DFT results

| Crystal | Space group | Case | Method | Remark | Result |
|---|---|---|---|---|---|
| YbPd₂Pt | P4/mmm | - | MACE-MPA-0 (machine-learned potential) | - | cell volume per atom 17 Å³/atom |
| TiZnMg2 | P4/mmm | - | PBEsol+DMFT | - | highest long-lived on-site d-electron moment in the paramagnetic (PM) phase 0.928 μ_B; maximum short-time (τ = 0) d-shell moment 2.034 μ_B; quasiparticle mass renormalization 1.759 |
| Au₂In₂Sn | P3m1 | - | PBEsol | - | ΔH_f -0.1 eV atom⁻¹ |
| Li₂YAg | F4̄3m | - | PET-OMAD-S (machine-learned potential) | - | ΔH_f -0.1 eV atom⁻¹ |
| CsRbCd₂SbBi | Pma2 | SL with (m, n) = (2, 2) | PET-OMat-S (machine-learned potential) | - | cell volume per atom 38 Å³/atom |
| ordered AgBr₀.₅I₀.₅ | - | 2D form, bilayer, one layer rotated by 180°, I directly above Ag | SCAN | doubtful | electron affinity χ 4.7 eV |
| Ag₂AsPSe₂ | Pmn2₁ | SL with (m, n) = (2, 2) | r2SCAN | - | density 5.507 g/cc; nearest-neighbor distance averaged over all atoms 2.366 Å; lattice parameter a 3.810 Å; length of lattice vector b 24.95 Å; c 6.084 Å; average distance from P to its 4 nearest neighbors 2.344 Å |
| CsScTe2 | R-3m | - | PET-OMat-S+D3(BJ) (machine-learned potential) | - | ΔH_f -1.3 eV atom⁻¹ |
| Mg2Cd2CoCu3 | P4/mmm | 2 + 2 superlattice | r2SCAN-L | doubtful: it includes the strain energy of another functional's geometry | ΔH_f 0.0 eV atom⁻¹ |
| MnPtS₄ | C2/m | - | HSE03 | - | theoretical E_gap 0.0 eV |
| VPdAu | Pmmn | SL with (m, n) = (2, 2) | SevenNet-l3i5 (machine-learned potential) | - | bulk modulus 182 GPa |
| ordered W₀.₅Mo₀.₅Ru | P4/mmm | - | PBEsol | - | ΔH_f 0.1 eV atom⁻¹ |
| CoNiSi₂ | Pmm2 | SL with (m, n) = (3, 3) | PBEsol | - | DOS near E_F (about ±0.4 eV) 0.410 states/eV per atom; spin polarization ratio near the Fermi energy -17.35 %; largest local magnetic moment (spin contribution) 0.373 μ_B |
| V₃Cr₃Sn₂ | R3̄ | SL with (m, n) = (2, 2) | HSE06 | - | ΔH_f 0.4 eV atom⁻¹ |
| Nb₄PdIn | Cmmm | - | PBEsol | - | DOS near E_F (about ±0.4 eV) 0.738 states/eV per atom |
| Ca₂Ni₃CuGe₂ | P3m1 | - | SevenNet-0 (machine-learned potential) | - | bulk modulus 61 GPa |